Computed values

crystal  case  method  remark  result
initially bare Nb(110), after adsorbing 9.8 S per nm²  0.92 nm² cell  r²SCAN+rVV10  a rebuilt layer, which a real surface needn't reach  ⟨q_Bader⟩ before modification, surface Nb sites taking up 3 added S -0.10 e; final-state mean Bader charge of surface niobium bonded to 3 added S 0.70 e; avg. Nb-Nb back bond length, surface before modification, intact bonds, surface Nb with 3 added S 2.825 Å; mean interatomic distance along intact Nb–Nb back bonds in the modified surface, for surface Nb binding 3 added S 2.891 Å
initially unpassivated TiN(100) with sulfur adsorbed to an areal density of 2.8 atoms/nm²  0.71 nm² cell  r²SCAN+rVV10  a rebuilt layer, which a real surface needn't reach  ⟨q_Bader⟩ before modification, surface Ti sites taking up 1 added S 1.84 e; final-state mean Bader charge of surface titanium bonded to 1 added S 1.86 e; mean Ti–N back-bond length before modification, for back bonds that stay intact, surface Ti bonded to 1 of the added S 2.118 Å; d_bb(Ti–N), mean over intact back bonds, after modification, surface Ti bonded to 1 added S 2.183 Å
Br-covered Pd(111) at a coverage of 15.3 Br atoms/nm², starting from the clean surface  0.79 nm² cell  r²SCAN+rVV10  a rebuilt layer, which a real surface needn't reach; its electronic state is in doubt; r2SCAN+rVV10's magnetism here may be an artefact  ⟨q_Bader⟩ before modification, surface Pd sites taking up 2 added Br -0.04 e; final-state mean Bader charge of surface palladium bonded to 2 added Br 0.15 e; avg. Pd-Pd back bond length, surface before modification, intact bonds, surface Pd with 2 added Br 2.755 Å; mean interatomic distance along intact Pd–Pd back bonds in the modified surface, for surface Pd binding 2 added Br 2.770 Å
initially unpassivated InP(110) with bromine adsorbed to an areal density of 1.4 atoms/nm²  1.47 nm² cell  r²SCAN+rVV10  -  ⟨q_Bader⟩ before modification, surface P sites taking up 1 added Br -0.82 e; final-state mean Bader charge of surface phosphorus bonded to 1 added Br -0.34 e; mean P–In back-bond length before modification, for back bonds that stay intact, surface P bonded to 1 of the added Br 2.528 Å; d_bb(P–In), mean over intact back bonds, after modification, surface P bonded to 1 added Br 2.596 Å
initially clean GaAs(110) with 2.2 adsorbed HBr molecules per nm²  1.35 nm² cell  r²SCAN+rVV10  -  ⟨q_Bader⟩ before modification, surface As sites taking up 1 added H -0.63 e; final-state mean Bader charge of surface arsenic bonded to 1 added H -0.30 e; mean As–Ga back-bond length before modification, for back bonds that stay intact, surface As bonded to 1 of the added H 2.435 Å; d_bb(As–Ga), mean over intact back bonds, after modification, surface As bonded to 1 added H 2.456 Å
Ge(100)-(2×1):H (one H per dimer atom) with 1.6 O per nm² adsorbed  1.28 nm² cell  r²SCAN+rVV10  a rebuilt layer, which a real surface needn't reach  ⟨q_Bader⟩ before modification, surface Ge sites taking up 1 added O 0.31 e; final-state mean Bader charge of surface germanium bonded to 1 added O 0.96 e; avg. Ge-Ge back bond length, surface before modification, intact bonds, surface Ge with 1 added O 2.447 Å; mean interatomic distance along intact Ge–Ge back bonds in the modified surface, for surface Ge binding 1 added O 2.446 Å
N-covered Ag(111) at a coverage of 6.9 N atoms/nm², starting from the clean surface  0.86 nm² cell  r²SCAN+rVV10  a rebuilt layer, which a real surface needn't reach  ⟨q_Bader⟩ before modification, surface Ag sites taking up 1 added N 0.02 e; final-state mean Bader charge of surface silver bonded to 1 added N 0.17 e; avg. Ag-Ag back bond length, surface before modification, intact bonds, surface Ag with 1 added N 2.880 Å; mean interatomic distance along intact Ag–Ag back bonds in the modified surface, for surface Ag binding 1 added N 2.914 Å